r²SCAN+U run on BaAg2MnV2O8 (10-10) (P-3), terminated by AgO (out of AgVO2), with VO (out of AgVO2) and O beneath finished: moment within spheres of topmost atoms (Mn) = 4.09 μB
HSE06 run on BeZnSn2As4 (I-42m), (101) surface, ending in half a plane of Zn over As, from the bulk band edges finished: electron affinity = 4.25 eV
r²SCAN+rVV10 with HSE06 band edges run on CaAl2Te4 (P4/nbm), tellurium interstitial, under the most favorable growth conditions for the defect finished: formation energy with Fermi level at valence band top (charge +2) = -0.68 eV, formation energy with Fermi level at valence band top (charge +1) = 0.44 eV, formation energy with Fermi level at valence band top (charge 0) = 1.66 eV, formation energy with Fermi level at valence band top (charge -1) = 3.40 eV, formation energy with Fermi level at valence band top (charge -2) = 5.47 eV
r²SCAN with HSE06 band edges run on SrZnPF (P4/nmm), zinc on the strontium site, under the most favorable growth conditions for the defect finished: formation energy with Fermi level in mid gap = 2.91 eV